Computed values

cubic scandia, As interstitial (Asᵢ) by DD-RSH-CAM (remark: the guest may have taken a host atom's site) → distance from the As atom to its nearest neighbour, Sc (charge -3) 2.36 Å